Computed values

With HSE06 hybrid DFT, we obtain for NASICON-type TlTi2(PO4)3 a calculated bandgap of 4.12 eV.

Calculations on trigonal Ni2Te (P-3m1, #164) with r2SCAN+rVV10 yield a bulk modulus B of 60 GPa.

Calculations on the tetragonal Mn2Ni5Ge (1 1 3) surface (P4/mmm, #123) with r2SCAN meta-GGA yield a specific surface energy of 1.91 J m⁻².

Calculations on orthorhombic MgRhSi (Pnma, #62) with r2SCAN meta-GGA yield a V/N of 15.3 Å³ per atom.

With r2SCAN+rVV10, we obtain for rhombohedral SmAg3Se3 (R-3, #148) a shear modulus G of 22 GPa and a Young modulus of 58 GPa.

Calculations on L21 Co2MnGe with r2SCAN meta-GGA yield a γ (most stable face and termination) of 1.69 J m⁻².

Calculations on the orthorhombic Ag2SnTeS2 (0 1 0) surface (Imm2, #44) with r2SCAN+rVV10 yield a specific surface energy of 0.39 J m⁻².

Calculations on rhombohedral CeThN2 (R-3m, #166) with r2SCAN+rVV10 yield a shear modulus G of 87 GPa and a Young modulus of 217 GPa.

Calculations on rhombohedral Sc16O15 (R-3m, #166) with r2SCAN meta-GGA yield a calculated bandgap of 0.00 eV.

Calculations on the orthorhombic TiVP (0 0 1) surface (Pnma, #62) with r2SCAN meta-GGA yield a specific surface energy of 2.54 J m⁻².

Calculations on CNGS (calcium niobium gallium silicate) with r2SCAN meta-GGA yield a ΔEf of -2.87 eV/atom.

With the study of adsorption in HSE06 (starting from r2SCAN+rVV10's structures), we obtain for the monoclinic In2ZrSe3 (1 0 0) surface (P2_1/m, #11) an energy of sulfur adsorption with the Heyd–Scuseria–Ernzerhof (HSE06) functional of 0.26 eV.

Calculations on Ni(i) in hexagonal W5N6 (P6_3/mcm, #193) with r2SCAN meta-GGA yield an Eb of one added Ni atom of -2.05 eV, a ΔV_rel(Ni_i) of 3.4 Å^3 and a total magnetic moment of the cell with one extra Ni atom relative to the pristine cell of 0.00 μB.

With r2SCAN meta-GGA, we obtain for the monoclinic CaPtSi (1 0 0) surface (P2_1/c, #14) a WF of 2.80 eV.

Calculations on rhombohedral ErBi3O6 (R-3, #148) with HSE06 hybrid DFT yield a ΔEf of -1.72 eV/atom.

Calculations on the rhombohedral Sr4CaO5 (10-110) surface (R-3m, #166) with the study of adsorption in HSE06+D4 (starting from r2SCAN's structures) yield a HSE06+D4 adsorption energy of fluorine of 0.812 eV.